DFT results

formula & space group & functional & net spin moment [μ_B/atom] \\
\hline
LiGeTe$_2$ & R-3m & r2SCAN+rVV10 & 0.00 \\